Computed values

With revPBE, we obtain for a (110) slab of nickel monohydride (NiH) (Fm-3m) (21.1 Å thick film) a work function of 4.0 eV. With PBE+rVV10L, we obtain for the (001) surface of ReSTe (F-43m) (15.3 Å film) a work function of 4.8 eV. With LDA, we obtain for the (11-20) surface of RuIr (R-3m) (6.7 Å film) a work function of 4.6 eV. Calculations on a (110) slab of NiPtMnFe3 (P4mm) (3.6 Å thick film) with r²SCAN yield a work function of 4.6 eV. Calculations on a (100) slab of Cr2WNbN2 (P4/nmm) (7.5 Å thick film) with r²SCAN (remark: doubtful) yield a work function of 4.3 eV. Calculations on a neutral Sn vacancy (V(Sn)) in a sheet of stannic selenide (SnSe2) (36-site supercell) with PBE yield a work function of 5.9 eV. With PBE, we obtain for a (11-20) slab of PtLi2 (P6/mmm) (8.3 Å thick film) a work function of 3.4 eV. Calculations on Ga substituting for Nb in a sheet of NbMoSe4 (16.7% Ga) with PBE yield a work function of 5.4 eV. With PBE, we obtain for a (010)-oriented slab of SnPd (~8 Å thick, outermost Pd replaced by Au) a work function of 4.5 eV. Calculations on the (100) surface of NaMnP (P4/nmm) (5.6 Å film) with PBEsol yield a work function of 3.2 eV. With PW91, we obtain for a (100) slab of lutetium nickel borocarbide (LuNi2B2C) (I4/mmm) (6.9 Å thick film) a work function of 4.3 eV. Calculations on a (11-20) slab of GaCu2Sr (R-3m) (4.2 Å thick film) with PBEsol yield a work function of 3.3 eV. Calculations on a (10-10) slab of L11 CuNi (6.4 Å thick film) with LDA yield a work function of 5.1 eV. With rVV10, we obtain for a (010) film of TiVS2 (about 12 Å thick (on the ordered crystal's own axes), with Hf for the outermost Ti) a work function of 3.9 eV. In the lab, Ag (Fm-3m) shows a work function of 4.74 eV. With PBEsol, we obtain for a (0001) slab of 4H-metallic silver (P63/mmc) (7.0 Å thick film) (remark: doubtful: the k-mesh, or the interpolation on it, may be too coarse) a work function of 4.7 eV. Calculations on a (110) slab of RuWTa2 (P4/mmm) (4.5 Å thick film) with WC yield a work function of 4.3 eV.